Computed values

| formula | symmetry | system | functional | calculated energy band gap [eV] |
|---|---|---|---|---|
| Zn₆S₅Se | P31m, no. 157 | - | r2SCAN | 2.59 |
| Ta₈Ni | I4/mmm, no. 139 | (110) surface plane, t_film = 20.2 Å | HSE06 | 0.00 |
| Ti8Ta | I4/mmm | (110) surface, 6.1 Å film | HSEsol | 0.00 |
| TiCl₂ (titanium(II) chloride) | C2/m, no. 12 | nanosheet, 2-layer stack | HSEsol | 0.92 |
| CoNiCuAl₂ | P3m1, no. 156 | - | r2SCAN | 0.00 |
| ZrGa₂Al₃ | - | (001) thin film, ~12 Å thick, indexed on the ordered crystal's axes | PBEsol | 0.00 |
| Hf₄Ni₃Cu | Pm, no. 6 | - | LDA | 0.00 |
| Zr₄Se₂Te₃S₃ | Cm, no. 8 | - | HSE03 | 0.31 |